Formula & Symmetry & Case & Method & Remark & Result \\
\hline
Ti6CuAl & P-6m2 & - & r2SCAN-L & - & DOS near E_F (about ±0.4 eV) 1.296 states/eV per atom \\
MnLiPO5 & P-1 & - & MS2 & - & maximum atom-resolved spin moment 2.516 Bohr magnetons \\
AlPd2Sc4 & R-3m & - & PBEsol+DMFT & - & highest long-lived on-site d-electron moment in the paramagnetic (PM) phase 0.000 Bohr magnetons; largest instantaneous d-shell magnetic moment 0.790 Bohr magnetons; quasiparticle mass renormalisation 1.003 \\
VSr2N3 & C2/c & (001) face, 6.1 Å thick film & HISS+SOC & - & E_vac − E_VBM 4.54 eV \\
Ir3CuAg2Ni & Cm & - & DFT (PBEsol) & - & E_form 0.36 eV per atom \\
BiZnMg & - & neutral Zn vacancy in a sheet, periodic cell with 24 atoms & DFT (LDA) & doubtful & electron work function 4.38 eV \\
ordered Mg0.125Zn0.875O & R3m & - & r2SCAN+D3(BJ)-ATM & - & calculated widest band gap in the vicinity of the Fermi level 1.309 eV; calculated electronic gap between occupied and empty levels 1.309 eV \\
CaSb2O4 & C2/m & - & DFT (r2SCAN) & doubtful: it relaxed to a cell whose proportions differ from the given one's by over 8% & volume per atom 16.8 Å³ per atom \\